Relaxed structures from a DFT study of Nb on Au's site at the 1/2⟨110⟩ 60° dislocation in Au (Fm-3m)

They can include metastable forms and reference structures, such as a clean host or a free molecule. Learned potentials proposed many of the starting structures, and made any amorphous part.

The defect in the dipole's cell (Au629Nb), relaxed in PBEsol with the first 426 atoms held:
630
Lattice="43.9403 0 -0.7218 1.2405 28.2963 0.7132 0 0 8.6613" pbc="T T T"
Au 25.762 1.048 -0.359
Au 20.598 1.246 -0.286
Au 27.482 3.318 -0.309
Au 32.586 3.256 -0.284
Au 22.343 3.484 -0.265
Au 37.706 3.279 -0.156
Au 29.203 5.614 -0.243
Au 34.266 5.583 -0.192
Au 24.117 5.735 -0.234
Au 30.933 7.942 -0.177
Au 25.957 8.037 -0.189
Au 40.888 8.031 -0.162
Au 39.33 5.637 -0.109
Au 35.922 7.942 -0.146
Au 27.719 10.375 -0.126
Au 42.842 3.41 -0.025
Au 24.541 12.894 -0.036
Au 26.217 15.231 0.034
Au 21.354 15.452 0.074
Au 23.052 17.79 0.144
Au 24.841 20.127 0.2
Au 19.93 20.302 0.224
Au 3.418 10.666 0.269
Au 21.758 22.606 0.272
Au 23.527 24.86 0.304
Au 25.272 27.098 0.326
Au 1.867 8.208 0.388
Au 20.11 27.293 0.397
Au 0.494 5.775 0.713
Au 2.457 1.239 0.805
Au 4.097 3.591 0.917
Au 28.332 0.979 1.065
Au 23.183 1.144 1.118
Au 7.662 1.351 1.085
Au 30.035 3.273 1.136
Au 18.012 1.334 1.193
Au 12.848 1.4 1.218
Au 35.143 3.259 1.212
Au 24.919 3.391 1.15
Au 19.751 3.582 1.217
Au 31.735 5.588 1.218
Au 26.666 5.664 1.198
Au 21.545 5.822 1.233
Au 5.761 5.899 1.224
Au 43.357 8.107 1.224
Au 9.334 3.659 1.262
Au 14.542 3.7 1.284
Au 36.798 5.597 1.295
Au 16.305 5.97 1.303
Au 33.429 7.931 1.283
Au 28.44 7.978 1.257
Au 38.409 7.977 1.301
Au 23.492 8.119 1.263
Au 18.646 8.322 1.307
Au 30.175 10.324 1.317
Au 25.274 10.454 1.323
Au 43.805 1.14 1.448
Au 40.27 3.332 1.357
Au 41.872 5.698 1.374
Au 11.007 5.981 1.366
Au 9.122 8.33 1.445
Au 13.89 8.419 1.369
Au 20.42 10.669 1.357
Au 15.572 10.831 1.417
Au 26.977 12.796 1.392
Au 22.11 13.006 1.426
Au 10.721 10.801 1.496
Au 12.356 13.234 1.533
Au 17.24 13.196 1.471
Au 23.786 15.341 1.499
Au 18.917 15.545 1.533
Au 2.067 27.171 1.468
Au 5.866 10.718 1.619
Au 7.485 13.149 1.627
Au 9.132 15.587 1.625
Au 14.023 15.634 1.564
Au 20.619 17.889 1.6
Au 10.79 18.008 1.618
Au 15.715 18.008 1.606
Au 7.477 20.34 1.625
Au 12.456 20.394 1.639
Au 9.081 22.722 1.625
Au 5.604 24.982 1.56
Au 7.237 27.334 1.633
Au 4.296 8.295 1.67
Au 4.246 15.476 1.737
Au 5.88 17.917 1.686
Au 22.399 20.224 1.661
Au 17.445 20.357 1.665
Au 24.326 22.521 1.693
Au 14.144 22.739 1.703
Au 19.211 22.674 1.725
Au 26.117 24.762 1.71
Au 10.732 25.063 1.705
Au 0.971 10.565 1.813
Au 2.598 13.026 1.765
Au 20.953 24.951 1.775
Au 15.841 25.058 1.786
Au 22.688 27.201 1.808
Au 12.407 27.382 1.825
Au 17.54 27.356 1.858
Au 1.488 3.501 2.22
Au 3.093 5.848 2.314
Au 5.052 1.319 2.366
Au 25.762 1.048 2.528
Au 20.598 1.246 2.601
Au 10.262 1.38 2.627
Au 27.482 3.318 2.578
Au 32.586 3.256 2.603
Au 22.343 3.484 2.622
Au 6.723 3.623 2.591
Au 29.203 5.614 2.644
Au 15.429 1.388 2.66
Au 37.706 3.279 2.731
Au 11.938 3.695 2.737
Au 17.148 3.66 2.698
Au 34.266 5.583 2.695
Au 24.117 5.735 2.653
Au 18.942 5.908 2.709
Au 30.933 7.942 2.711
Au 35.922 7.942 2.741
Au 25.957 8.037 2.698
Au 40.888 8.031 2.725
Au 21.054 8.219 2.725
Au 39.33 5.637 2.779
Au 8.383 5.939 2.796
Au 13.651 5.997 2.784
Au 11.514 8.386 2.846
Au 16.263 8.397 2.781
Au 27.719 10.375 2.761
Au 22.843 10.556 2.78
Au 17.998 10.77 2.828
Au 42.842 3.41 2.863
Au 13.146 10.839 2.897
Au 24.541 12.894 2.851
Au 19.678 13.114 2.891
Au 14.798 13.238 2.943
Au 26.217 15.231 2.922
Au 6.713 8.3 2.967
Au 8.297 10.752 2.992
Au 9.92 13.196 3.019
Au 21.354 15.452 2.961
Au 11.576 15.624 3.033
Au 16.472 15.608 2.99
Au 23.052 17.79 3.031
Au 18.173 17.963 3.049
Au 6.548 22.679 3.028
Au 4.653 27.264 2.984
Au 5.044 13.1 3.134
Au 6.69 15.538 3.118
Au 8.333 17.971 3.086
Au 13.252 18.023 3.052
Au 24.841 20.127 3.087
Au 4.998 20.283 3.091
Au 19.93 20.302 3.111
Au 9.963 20.378 3.069
Au 14.952 20.387 3.098
Au 11.613 22.74 3.112
Au 8.168 25.039 3.072
Au 3.418 10.666 3.156
Au 21.758 22.606 3.159
Au 16.676 22.719 3.165
Au 23.527 24.86 3.191
Au 18.393 25.019 3.232
Au 13.289 25.069 3.204
Au 25.272 27.098 3.213
Au 9.827 27.364 3.191
Au 1.867 8.208 3.275
Au 20.11 27.293 3.284
Au 14.975 27.384 3.3
Au 0.494 5.775 3.6
Au 2.457 1.239 3.692
Au 4.097 3.591 3.804
Au 28.332 0.979 3.952
Au 23.183 1.144 4.005
Au 7.662 1.351 3.972
Au 30.035 3.273 4.023
Au 24.919 3.391 4.037
Au 18.012 1.334 4.08
Au 12.848 1.4 4.105
Au 35.143 3.259 4.099
Au 19.751 3.582 4.104
Au 9.334 3.659 4.149
Au 31.735 5.588 4.105
Au 26.666 5.664 4.085
Au 21.545 5.822 4.12
Au 5.761 5.899 4.111
Au 28.44 7.978 4.144
Au 43.357 8.107 4.111
Au 40.27 3.332 4.244
Au 14.542 3.7 4.171
Au 36.798 5.597 4.182
Au 16.305 5.97 4.191
Au 33.429 7.931 4.17
Au 38.409 7.977 4.188
Au 23.492 8.119 4.15
Au 18.646 8.322 4.194
Au 30.175 10.324 4.204
Au 25.274 10.454 4.21
Au 20.42 10.669 4.245
Au 43.805 1.14 4.335
Au 41.872 5.698 4.261
Au 11.007 5.981 4.253
Au 9.122 8.33 4.332
Au 13.89 8.419 4.257
Au 15.572 10.831 4.304
Au 26.977 12.796 4.279
Au 22.11 13.006 4.313
Au 10.721 10.801 4.383
Au 12.356 13.234 4.42
Au 17.24 13.196 4.358
Au 23.786 15.341 4.386
Au 18.917 15.545 4.42
Au 5.604 24.982 4.447
Au 2.067 27.171 4.355
Au 5.866 10.718 4.506
Au 7.485 13.149 4.514
Au 9.132 15.587 4.512
Au 14.023 15.634 4.451
Au 20.619 17.889 4.487
Au 10.79 18.008 4.505
Au 15.715 18.008 4.493
Au 22.399 20.224 4.548
Au 7.477 20.34 4.512
Au 12.456 20.394 4.526
Au 9.081 22.722 4.512
Au 7.237 27.334 4.52
Au 4.296 8.295 4.557
Au 4.246 15.476 4.624
Au 5.88 17.917 4.573
Au 17.445 20.357 4.552
Au 24.326 22.521 4.58
Au 14.144 22.739 4.59
Au 19.211 22.674 4.612
Au 26.117 24.762 4.597
Au 10.732 25.063 4.592
Au 0.971 10.565 4.7
Au 2.598 13.026 4.652
Au 20.953 24.951 4.662
Au 15.841 25.058 4.673
Au 22.688 27.201 4.695
Au 12.407 27.382 4.712
Au 17.54 27.356 4.746
Au 1.488 3.501 5.107
Au 3.093 5.848 5.201
Au 5.052 1.319 5.253
Au 25.762 1.048 5.415
Au 20.598 1.246 5.488
Au 10.262 1.38 5.514
Au 15.429 1.388 5.547
Au 27.482 3.318 5.465
Au 32.586 3.256 5.49
Au 22.343 3.484 5.51
Au 6.723 3.623 5.478
Au 29.203 5.614 5.531
Au 24.117 5.735 5.54
Au 37.706 3.279 5.618
Au 11.938 3.695 5.624
Au 17.148 3.66 5.586
Au 34.266 5.583 5.582
Au 18.942 5.908 5.596
Au 30.933 7.942 5.598
Au 35.922 7.942 5.628
Au 25.957 8.037 5.586
Au 40.888 8.031 5.612
Au 21.054 8.219 5.612
Au 27.719 10.375 5.648
Au 39.33 5.637 5.666
Au 8.383 5.94 5.683
Au 13.651 5.997 5.671
Au 11.514 8.386 5.733
Au 16.263 8.397 5.668
Au 22.843 10.556 5.667
Au 17.998 10.77 5.715
Au 24.541 12.894 5.738
Au 42.842 3.41 5.75
Au 13.145 10.839 5.784
Au 19.678 13.114 5.778
Au 14.798 13.238 5.83
Au 26.217 15.231 5.809
Au 21.354 15.452 5.848
Au 6.713 8.3 5.855
Au 8.297 10.752 5.879
Au 9.92 13.196 5.906
Au 11.576 15.624 5.92
Au 16.472 15.608 5.877
Au 23.052 17.79 5.918
Au 13.252 18.023 5.939
Au 18.173 17.963 5.936
Au 6.548 22.679 5.916
Au 4.653 27.264 5.871
Au 3.418 10.666 6.043
Au 5.044 13.1 6.021
Au 6.69 15.538 6.005
Au 8.333 17.971 5.973
Au 24.841 20.127 5.974
Au 4.998 20.283 5.978
Au 19.93 20.302 5.998
Au 9.963 20.378 5.956
Au 14.952 20.387 5.985
Au 21.758 22.606 6.046
Au 11.613 22.74 5.999
Au 8.168 25.039 5.959
Au 16.676 22.719 6.052
Au 23.527 24.86 6.078
Au 18.393 25.019 6.119
Au 13.289 25.069 6.091
Au 25.272 27.098 6.1
Au 9.827 27.364 6.078
Au 1.867 8.208 6.162
Au 20.11 27.293 6.171
Au 14.975 27.384 6.187
Au 0.494 5.775 6.487
Au 2.457 1.239 6.579
Au 4.097 3.591 6.692
Au 28.332 0.979 6.839
Au 23.183 1.144 6.893
Au 7.662 1.351 6.859
Au 30.035 3.273 6.91
Au 24.919 3.391 6.925
Au 18.012 1.334 6.968
Au 12.848 1.4 6.992
Au 35.143 3.259 6.987
Au 19.751 3.582 6.991
Au 9.334 3.659 7.037
Au 31.735 5.588 6.992
Au 26.666 5.664 6.973
Au 21.545 5.822 7.007
Au 5.761 5.899 6.998
Au 28.44 7.978 7.031
Au 23.492 8.119 7.038
Au 43.357 8.107 6.999
Au 40.27 3.332 7.131
Au 14.542 3.7 7.058
Au 36.798 5.597 7.069
Au 41.872 5.698 7.149
Au 11.007 5.981 7.14
Au 16.305 5.97 7.078
Au 33.429 7.931 7.057
Au 38.409 7.977 7.075
Au 18.646 8.322 7.081
Au 13.89 8.419 7.144
Au 30.175 10.324 7.091
Au 25.274 10.454 7.098
Au 20.42 10.669 7.131
Au 43.805 1.14 7.223
Au 9.122 8.33 7.219
Au 15.572 10.831 7.191
Au 26.977 12.796 7.167
Au 22.11 13.006 7.2
Au 17.24 13.196 7.245
Au 2.067 27.171 7.242
Au 10.721 10.801 7.27
Au 12.356 13.234 7.307
Au 23.786 15.341 7.274
Au 18.917 15.545 7.307
Au 14.023 15.634 7.338
Au 5.604 24.982 7.334
Au 4.296 8.295 7.444
Au 5.866 10.718 7.393
Au 7.485 13.149 7.402
Au 9.132 15.587 7.399
Au 20.619 17.889 7.374
Au 10.79 18.008 7.392
Au 15.715 18.008 7.38
Au 22.399 20.224 7.435
Au 7.477 20.34 7.399
Au 12.456 20.394 7.413
Au 17.445 20.357 7.439
Au 9.081 22.722 7.399
Au 7.237 27.334 7.407
Au 2.598 13.026 7.539
Au 4.246 15.476 7.511
Au 5.88 17.917 7.461
Au 24.326 22.521 7.468
Au 14.144 22.739 7.477
Au 19.211 22.674 7.499
Au 26.117 24.762 7.485
Au 20.953 24.951 7.549
Au 10.732 25.063 7.479
Au 0.971 10.565 7.586
Au 15.841 25.058 7.56
Au 22.688 27.201 7.582
Au 12.407 27.382 7.599
Au 17.54 27.356 7.633
Au 1.488 3.502 7.994
Au 5.052 1.319 8.14
Au 3.093 5.848 8.088
Au 10.262 1.38 8.401
Au 15.429 1.388 8.434
Au 6.723 3.623 8.365
Au 11.938 3.695 8.511
Au 17.148 3.66 8.472
Au 18.942 5.908 8.483
Au 21.054 8.219 8.499
Au 8.383 5.939 8.569
Au 13.651 5.997 8.558
Au 11.514 8.386 8.62
Au 16.263 8.397 8.555
Au 22.843 10.556 8.554
Au 17.998 10.77 8.602
Au 6.713 8.3 8.741
Au 13.146 10.839 8.671
Au 19.678 13.114 8.665
Au 14.798 13.238 8.717
Au 8.297 10.752 8.766
Au 9.92 13.196 8.793
Au 11.576 15.624 8.807
Au 16.472 15.608 8.764
Au 13.252 18.023 8.826
Au 18.173 17.963 8.823
Au 9.963 20.378 8.843
Au 6.548 22.679 8.802
Au 8.168 25.039 8.846
Au 4.653 27.264 8.757
Au 5.044 13.1 8.908
Au 6.69 15.538 8.892
Au 8.333 17.971 8.86
Au 4.998 20.283 8.865
Au 14.952 20.387 8.872
Au 11.613 22.74 8.886
Au 16.676 22.719 8.939
Au 18.393 25.019 9.006
Au 13.289 25.069 8.977
Au 9.827 27.364 8.965
Au 14.975 27.384 9.074
Au 30.899 0.944 -0.38
Au 36.046 0.955 -0.269
Au 42.463 10.466 -0.263
Au 44.093 12.924 -0.321
Au 37.557 10.348 -0.156
Au 39.201 12.78 -0.184
Au 40.846 15.212 -0.198
Au 42.477 17.645 -0.22
Au 41.219 1.052 -0.065
Au 32.638 10.304 -0.127
Au 29.422 12.728 -0.065
Au 34.318 12.699 -0.106
Au 35.974 15.128 -0.091
Au 37.59 17.597 -0.07
Au 31.097 15.095 -0.017
Au 32.746 17.488 0.028
Au 39.17 20.021 -0.045
Au 27.895 17.571 0.096
Au 29.637 19.941 0.145
Au 34.394 19.936 0.057
Au 32.218 22.331 0.133
Au 37.483 22.344 0.081
Au 26.925 22.436 0.216
Au 33.934 24.624 0.168
Au 28.72 24.68 0.225
Au 30.444 26.945 0.26
Au 35.612 26.935 0.296
Au 39.149 24.685 0.352
Au 42.783 22.467 0.605
Au 40.82 27.002 0.556
Au 44.386 24.813 0.699
Au 33.467 0.942 1.094
Au 40.012 10.396 1.244
Au 41.646 12.836 1.198
Au 43.293 15.283 1.17
Au 38.634 0.982 1.284
Au 35.1 10.314 1.309
Au 36.761 12.734 1.306
Au 38.407 15.169 1.306
Au 40.023 17.6 1.313
Au 41.601 20.019 1.272
Au 31.87 12.694 1.361
Au 33.538 15.089 1.393
Au 35.165 17.51 1.443
Au 36.773 19.983 1.445
Au 28.653 15.141 1.454
Au 30.319 17.502 1.507
Au 4.003 22.616 1.547
Au 25.476 17.677 1.569
Au 32.004 19.907 1.557
Au 27.244 20.022 1.612
Au 34.835 22.346 1.557
Au 29.548 22.367 1.623
Au 31.324 24.63 1.633
Au 2.532 20.205 1.706
Au 40.126 22.415 1.732
Au 36.537 24.652 1.655
Au 33.022 26.928 1.7
Au 27.859 27.006 1.731
Au 0.982 17.744 1.845
Au 38.208 26.962 1.842
Au 41.774 24.728 2.003
Au 43.413 27.075 2.114
Au 30.898 0.947 2.508
Au 36.045 0.95 2.619
Au 42.462 10.467 2.624
Au 44.093 12.922 2.566
Au 44.04 20.101 2.55
Au 37.558 10.347 2.73
Au 39.204 12.77 2.705
Au 40.843 15.215 2.687
Au 42.47 17.646 2.664
Au 41.217 1.05 2.821
Au 32.638 10.304 2.759
Au 29.421 12.726 2.822
Au 34.317 12.699 2.782
Au 35.977 15.121 2.799
Au 37.595 17.571 2.829
Au 31.095 15.091 2.87
Au 32.74 17.484 2.917
Au 39.165 20.017 2.856
Au 1.438 22.54 2.927
Au 3.031 24.903 2.942
Au 27.898 17.572 2.984
Au 29.616 19.939 3.028
Au 34.388 19.927 2.956
Au 32.193 22.332 3.022
Au 37.488 22.375 2.991
Au 26.919 22.433 3.105
Au 33.929 24.634 3.061
Au 28.718 24.679 3.114
Au 30.444 26.945 3.149
Au 3.43 17.845 3.197
Au 39.146 24.685 3.235
Au 35.606 26.943 3.18
Au 1.8 15.387 3.255
Au 40.814 26.996 3.442
Au 42.783 22.464 3.491
Au 44.384 24.812 3.585
Au 33.466 0.941 3.986
Au 40.012 10.393 4.136
Au 41.646 12.839 4.084
Au 43.293 15.285 4.055
Au 41.593 20.017 4.142
Au 38.632 0.981 4.172
Au 35.1 10.314 4.196
Au 31.87 12.694 4.249
Au 36.761 12.732 4.192
Au 38.405 15.176 4.196
Au 40.021 17.598 4.204
Au 28.655 15.141 4.341
Au 33.538 15.09 4.282
Au 35.168 17.51 4.311
Au 30.319 17.503 4.398
Au 31.998 19.907 4.429
Au 36.76 20.001 4.394
Au 34.832 22.353 4.416
Au 4.006 22.616 4.432
Au 25.476 17.677 4.454
Au 27.245 20.022 4.51
Au 29.556 22.366 4.508
Au 31.328 24.629 4.524
Au 36.538 24.652 4.54
Au 2.537 20.204 4.601
Au 40.13 22.416 4.619
Au 33.024 26.923 4.586
Au 27.859 27.006 4.618
Au 0.979 17.746 4.729
Au 38.206 26.957 4.732
Au 41.778 24.727 4.89
Au 43.413 27.076 5
Au 30.9 0.942 5.394
Au 44.017 20.103 5.433
Au 36.046 0.952 5.505
Au 42.463 10.468 5.511
Au 44.092 12.924 5.453
Au 42.475 17.646 5.548
Au 32.638 10.303 5.647
Au 37.557 10.347 5.617
Au 39.201 12.78 5.588
Au 40.846 15.212 5.574
Au 41.222 1.053 5.708
Au 29.422 12.728 5.708
Au 34.316 12.699 5.67
Au 35.974 15.126 5.688
Au 37.585 17.602 5.734
Au 31.098 15.095 5.758
Au 32.749 17.49 5.805
Au 39.163 20.022 5.754
Au 1.447 22.538 5.814
Au 3.033 24.902 5.829
Au 27.895 17.571 5.873
Au 29.637 19.941 5.914
Au 34.382 19.948 5.853
Au 32.222 22.331 5.916
Au 37.495 22.35 5.894
Au 26.929 22.437 5.992
Au 33.936 24.619 5.962
Au 28.722 24.679 6.001
Au 30.443 26.944 6.035
Au 1.798 15.388 6.142
Au 3.427 17.844 6.084
Au 39.158 24.688 6.118
Au 35.609 26.935 6.066
Au 40.824 27.003 6.329
Au 42.793 22.471 6.375
Au 44.392 24.814 6.471
Au 33.47 0.939 6.871
Au 43.292 15.285 6.943
Au 40.01 10.401 7.02
Au 41.646 12.835 6.972
Au 41.592 20.02 7.036
Au 38.634 0.984 7.06
Au 35.101 10.314 7.082
Au 31.868 12.692 7.136
Au 36.761 12.732 7.08
Au 38.405 15.173 7.08
Au 40.041 17.589 7.085
Au 28.655 15.141 7.228
Au 33.54 15.095 7.168
Au 35.181 17.551 7.208
Nb 36.77 19.976 7.243
Au 30.318 17.502 7.283
Au 25.473 17.678 7.342
Au 32.004 19.908 7.327
Au 34.948 22.316 7.319
Au 4.007 22.614 7.322
Au 27.254 20.023 7.391
Au 29.562 22.366 7.396
Au 31.331 24.629 7.409
Au 36.555 24.666 7.429
Au 2.525 20.204 7.483
Au 40.167 22.433 7.519
Au 33.028 26.926 7.473
Au 27.858 27.006 7.505
Au 0.979 17.746 7.618
Au 38.217 26.965 7.619
Au 41.784 24.738 7.779
Au 43.417 27.077 7.888
Au 44.018 20.103 8.323
Au 1.441 22.538 8.701
Au 3.033 24.902 8.716
Au 1.798 15.388 9.029
Au 3.428 17.845 8.971
